DFT results

1. InGaZnO₄ [P2/m, no. 10], point defect Co_Ga, no cation disorder, net spin moment per supercell 3 μB in charge state +1 and 4 μB in charge state 0: HSE06 (remark: the spin is unsure; from an extrapolated curve; such values missed their lab check) energy released on relaxing charge state +1 from the equilibrium geometry of charge state 0 to its own 0.82 eV, Huang–Rhys factor for lattice relaxation after the charge-state change 0 → +1, evaluated in charge state +1 17
2. combined attack of H₃PO₄(aq) and H₃O⁺(aq) that cleaves the Si–N bond in silicon nitride modeled as the cluster Si(NHSiH₃)₃-NH₂, reactants plus 3 explicit H2O, preformed etchant complex conc. 1 M, associative mechanism: PBE0-D3(BJ)/SMD//B3LYP-D4 (remark: this method missed its lab check) Gibbs free energy of the reactant complex relative to the separated reactants at 25 °C -25.4 kJ mol⁻¹, free-energy difference at 25 °C (first intermediate, an adduct, minus separated reactants) -31.3 kJ mol⁻¹, Gibbs free energy of the second transition state (H transfer) relative to the separated reactants at 25 °C -35.1 kJ mol⁻¹, Gibbs free energy of the second intermediate (adduct) relative to the separated reactants at 25 °C -54.4 kJ mol⁻¹, free energy of the third transition state (Si-N bond breaking) with respect to the isolated reactants at 25 °C -36.8 kJ mol⁻¹, free energy of the product complex with respect to the isolated reactants at 25 °C -97.7 kJ mol⁻¹
3. OH-terminated amorphous HfO₂ (6.7 OH nm⁻²), reaction C3H9Si* + H2O → C3H10OSi + H* at a full inhibitor layer of chlorotrimethylsilane (bound by SiMe3Cl + H* → SiC3H9* + HCl; 2.5 per nm²), slab cell with a surface area of 1.19 nm²: rev-vdW-DF2//r2SCAN+rVV10 (remark: r2SCAN+rVV10 missed its lab check on layers' densities and losses; one patch of a glass that a learned potential made) surface reaction barrier starting from the adsorbed state 2.04 eV, energy of the transition state with respect to the separated reactants 1.18 eV, E(adsorbed products) − E(separated reactants) -0.26 eV, overall energy change of reaction from isolated reactants to isolated products 0.40 eV, product desorption energy 0.66 eV
4. aqueous cleavage of the Si-O bond of Si(CH3)2-O in the ring Si(CH3)2O(SiH2O)2 (a cluster model of a low-k organosilicate) by acid hydrolysis with H3O⁺, 3 more waters included explicitly, 1 mol dm⁻³ etchant, proceeds directly with no adduct: ωB97M-V/C-PCM//B3LYP-D4 (remark: this method missed its lab check; probably too high, as the hydronium must stay beside the bond) free energy of activation ΔG_act (25 °C, max. rise from reactants or any prior minimum) 101.0 kJ mol⁻¹, log10 of the per-bond transition state theory rate in s⁻¹ at 25 °C in 1 M etchant -4.9
5. pair of neutral S and K atoms in vacuum, lowest electronic state found, classical scattering, repulsive part of the potential, vs. center-of-mass energy: scalar-relativistic ωB97M-V (remark: not checked against measurements) momentum-transport cross section for collisions at 100 eV 3.41 Å², momentum-transport cross section for collisions at 300 eV 1.97 Å², momentum-transport cross section for collisions at 1000 eV 0.850 Å², momentum-transport cross section for collisions at 3000 eV 0.367 Å²
6. bare (100) face of TiN, reaction Ru(C6H6)(chd) → Ru(chd)* + C6H6* (Ru(C6H6)(chd) = (benzene)(1,3-cyclohexadiene)ruthenium) at a full inhibitor layer of bis(dimethylamino)dimethylsilane (bound by SiMe2(NMe2)2 → SiC4H12N* + C2H6N*; 1.1 per nm²), less one molecule per cell,, slab cell with a surface area of 1.78 nm²: rev-vdW-DF2//r2SCAN+rVV10 (remark: not checked against measurements; from a constrained structure, not a true saddle) energy of the transition state with respect to the separated reactants -0.24 eV, surface reaction barrier starting from the adsorbed state 0.55 eV, ΔE‡ shift of the TS level by the inhibitor (inhibited − uninhibited, best site on each) 0.45 eV
7. an adatom of Te on free-standing monolayer 2H-MoS2: HSE06 (remark: a charge is only barely stable; such values missed their lab check) donor level (0/+1) above E_v 0.04 eV, donor level (0/+1) below E_c 2.19 eV, (+1/0) charge transition level relative to the vacuum level -6.34 eV
8. N DB with two Si back bonds near the Si₃N₄/Al₀.₂₅Ga₀.₇₅N interfaces on the polar faces, 1.8 Å into the amorphous Si3N4 from interface 2, the N face, (000-1), of Al0.25Ga0.75N against Si3N4, total charge 0, reaction: among the atoms of N• + H2, a step that breaks N-H and N-H and forms N-Si, N-H and Si-H: r2SCAN+rVV10 (remark: one path at one site in one model; a more direct path may be much lower; not checked against measurements) relative energy of the transition state (zero: separated neutral dangling bond and H₂ gas molecule) 0.00 eV
9. a shorted capacitor of tetragonal (P4mm) PbZr0.5Ti0.5O3 (001) between SrO-ended SrNbO3(001) electrodes, 17 cation planes thick, ending in (Zr,Ti)O2, ordered alloy, cubic perovskite SrNbO3 strained to fit the film, abrupt single-domain model: TASK on r2SCAN+rVV10 geometries (remark: the same calculation in r2SCAN+rVV10 missed its lab check; sensitive to the k-mesh; carriers spilled into the film in r2SCAN+rVV10, so barriers and fields reflect a pinned band edge, not the interface; includes any change in the interface's bonding) electron barrier with polarization pointing away from the electrode minus that with it pointing toward the electrode 1.00 eV
10. N_O in amorphous Ga-Zn oxide (Ga:Zn = 5:1), O site originally coordinated by three Ga atoms at 1.87, 1.93 and 1.95 Å: r²SCAN (remark: a learned potential made the glass; not checked against measurements, and a related check on crystals missed; one site in one model) transition level (-1/+1) above E_v 0.96 eV
11. Sr-doped tetragonal (P42/nmc) ZrO₂ with Sr on 3.12% of cation sites and compensating vacancies on 1.56% of O sites, epitaxially strained to the (111) plane of the polar phase at -2% biaxial strain, in its own lowest-energy orientation, single Zr₃₁SrO₆₃ SQS: LDA (remark: the same calculation in r2SCAN+rVV10 missed its lab check) relative energy (polar Pca2_1 film = 0) -21.7 meV per formula unit
12. H–P bond scission of PH* to H* + P* over Ru(0001): RPBE//rev-vdW-DF2 energy barrier for the surface reaction from the adsorbed initial state 0.14 eV
13. bare Mo(110), reaction Mo(cht)(CO)3 → Mo(cht)(CO)2* + CO* (Mo(cht)(CO)3 = tricarbonyl(cycloheptatriene)molybdenum) at a full inhibitor layer of trimethoxy(propyl)silane (bound by Si(nPr)(OMe)3 → SiC5H13O2* + CH2O* + ½ H2; 2.0 per nm²), less one molecule per cell,, 1.54 nm² cell: rev-vdW-DF2//r2SCAN+rVV10 (remark: not checked against measurements; the inhibitors move aside, over an unknown barrier) E(adsorbed products) − E(separated reactants) -5.34 eV
14. gaseous SbF, name: antimony monofluoride: binary-encounter-Bethe (BEB) theory on Hartree-Fock orbitals with an ωB97M-V threshold (remark: not checked against measurements) total electron-impact ionization cross section at 70 eV 5.36 Å², total electron-impact ionization cross section at 100 eV 5.11 Å², total electron-impact ionization cross section at 200 eV 3.99 Å², total electron-impact ionization cross section at 500 eV 2.35 Å², total electron-impact ionization cross section at 1000 eV 1.43 Å²
15. zinc blende AlN with Gd on 41.7% of the cation sites, stress-free, one quasi-random Al28Gd20N48 cell: HSE06 on r2SCAN+rVV10 geometries (remark: not checked against measurements; 4f levels left out) E_VBM − E_VBM(wurtzite), aligned at the anions 0.07 eV, conduction band minimum relative to that of the wurtzite phase, anion-aligned -0.19 eV
16. NbAl₃(112) slab [I4/mmm, no. 139], axes: 3.8 × 3.8 × 8.6 Å: RPBE//rev-vdW-DF2 (remark: not checked against measurements) surface energy γ 1.54 J/m²
17. the reaction Co(CH3CH(CH3)NCHCNCH(CH3)CH3)* → Co* + CH3CH(CH3)NCHCNCH(CH3)CH3* on Co/Si-terminated CoSi(100): harmonic transition-state theory on r2SCAN+rVV10//rev-vdW-DF2 (remark: the same calculation in rev-vdW-DF2 missed its lab check on barriers; the energy of spin polarization is rev-vdW-DF2's; may be too high, as its change with spin is borrowed; the slab's lower magnetic state isn't used) log₁₀ of the forward rate constant k_f (s⁻¹) at 200 °C -1.9, log₁₀ of the forward rate constant k_f (s⁻¹) at 300 °C 0.8, log₁₀ of the forward rate constant k_f (s⁻¹) at 400 °C 2.7, log10 of the backward rate constant in site⁻¹ s⁻¹ at 300 °C and unit coverages 6.3
18. (0001)-oriented β-Si₃N₄ with surface concentrations of 6.0 × 10¹⁴ NH₂/cm² and 6.0 × 10¹⁴ NH/cm², C atom (in C2H4O; bonded to 3 H and C) of reacted MeCHO (turned into C2H6NO (with NH2 from the slab, on Si)), adsorbed at an areal density of 0.67/nm²: r2SCAN ΔSCF on r2SCAN+rVV10 geometries (remark: its lab check passed, but had no case like this; other products may be lower) E_B(C 1s) (adsorbate-free surface E_vac = 0, calibrated to one experimental line) 289.08 eV
19. gas-phase reaction MoO2Br2 + SiH(NH2)3 → MoH(O)(OSi(NH2)3)Br2, second reactant: a molecular model of a hydride on nitride; surface modeled: silicon nitride: ωB97M-V//ωB97X-D3(BJ) (ωB97X-V for some structures) (remark: not checked against measurements; another of the model's groups binds in the highest saddle, which may lie too low) 298 K activation enthalpy for the singlet channel measured from the separated-reactant asymptote 17.9 kJ mol⁻¹
20. gaseous NMe⁺, doublet, rearranged, cation of: methylnitrogen: ωB97X-D3(BJ) N–C separation 1.227 Å
21. pristine Cu(100), reaction Hf(NEtMe)4 → C12H31HfN4* + H* (by C-H scission; Hf(NEtMe)4 = tetrakis(ethylmethylamido)hafnium), slab cell with a surface area of 1.01 nm²: r2SCAN+rVV10 (remark: not checked against measurements) ΔE_r for forming the adsorbed products from the non-interacting reactants, with the surface annealed -1.98 eV
22. the aqueous equilibrium [CdF(H2O)5]⁺ + F⁻ ⇌ [CdF2(H2O)4] + H2O: ωB97M-V/SMD//B3LYP-D4 with 12 explicit outer waters plus a DLPNO-CCSD(T) correction found without them (remark: the same calculation in ωB97M-V/SMD missed its lab check; the method's mean absolute error on like measurements is 2.3 log units) common logarithm of the equilibrium binding constant at 25 °C -1.0
23. HfO₂ (polar orthorhombic Pca2₁) doped with Dy on 12.5% of the cation sublattice and charge-balanced by vacancies on 3.12% of O sites, cell and ions relaxed to zero stress, single Hf₂₈Dy₄O₆₂ SQS cell, single-domain state, 1 along the long axis, 3 along P measured from the fluorite phase: LDA (remark: not checked against measurements) C44 76 GPa, C55 66 GPa, C66 105 GPa
24. aqueous conversion of [Cu(C4H13N3)(H2O)2]²⁺ (square pyramidal, doublet, ligand bound by 3 amine N) to [Cu(C4H13N3)(H2O)]²⁺ (square planar, doublet, ligand bound by 3 amine N), balanced by liquid water; ligand, in any protonation state: diethylenetriamine: r2SCAN-D4/SMD//B3LYP-D4 with no outer waters (remark: not checked against measurements) standard free energy change ΔG° at 25 °C 11.0 kJ mol⁻¹
25. reaction CH₂CHC(a) → CHCHC(a) + H(a) on Al-terminated γ-TiAl(110): harmonic transition-state theory on RPBE//rev-vdW-DF2 log₁₀ of the forward rate constant k_f (s⁻¹) at 200 °C 3.4, log₁₀ of the forward rate constant k_f (s⁻¹) at 300 °C 5.0, log₁₀ of the forward rate constant k_f (s⁻¹) at 400 °C 6.1, log10 of the backward rate constant in site⁻¹ s⁻¹ at 300 °C and unit coverages 4.1
26. single copper adatom on a bare ZrN(100) surface, adsorbed without reacting with the surface: RPBE (remark: the same calculation in r2SCAN+rVV10 missed its lab check) binding energy relative to the free atom (positive = bound) 1.80 eV
27. rock salt-type ZnO:Mg (8.33% of cations), relaxed lattice parameters and positions (zero stress), one Zn₄₄Mg₄O₄₈ SQS, no configurational averaging: r2SCAN+rVV10 (remark: not checked against measurements) cell parameter a 4.249 Å
28. HfO₂ in the antipolar Pbca structure with a cation-site Si doping level of 6.25%, relaxed lattice parameters and positions (zero stress), one Hf₃₀Si₂O₆₄ SQS, no configurational averaging: HSE06 on r2SCAN+rVV10 geometries (remark: not checked against measurements) energy above the polar orthorhombic phase (Pca2_1) 23.6 meV per formula unit
29. cristobalite-like GeSe₂ [I4̄2d, no. 122], point defect O_Se: DD-RSH-CAM (remark: the carriers may be the host's own) transition level (-2/0) above E_v 2.55 eV, transition level (-2/0) below E_c 0.33 eV
30. reaction 7/2 [Al(N(CH3)2)3]2(g) + TiF4(g) → Al3Ti(s) + 4 Al(N(CH3)2)2F(g) + 13 CH3NCH2(g) + 13/2 H2(g): r2SCAN+rVV10//rev-vdW-DF2 (remark: this method missed its lab check, putting depositions too far uphill) ΔE_elec of reaction 26.67 eV, Gibbs free energy of reaction at 200 °C and 1 bar partial pressure of each gas 9.43 eV, Gibbs free energy of reaction at 300 °C and 1 bar partial pressure of each gas 6.36 eV, Gibbs free energy of reaction at 400 °C and 1 bar partial pressure of each gas 3.28 eV
31. decomposition of adsorbed SiIOCH(CH₂N(CH₃)₂)(CH₃) to adsorbed SiOCH(CH₂N(CH₃)₂)(CH₃) and an adsorbed iodine atom on the silicon-terminated (111) surface of NiSi₂: r2SCAN+rVV10//rev-vdW-DF2 (remark: the same calculation in rev-vdW-DF2 missed its lab check; close to its periodic image, so may depend on the cell's size) energy barrier for the surface reaction from the adsorbed initial state 0.04 eV
32. gaseous tBu, name: tert-butyl radical: ωB97M-V//ωB97X-D3(BJ) ΔE_relax (cation, neutral geometry → cation geometry) -0.40 eV